Computed values

Formula & Symmetry & Method & Cell volume per atom [Å³ per atom] \\
\hline
trigonal InBSbP & P3m1 & DFT (PBE) & 20.7 \\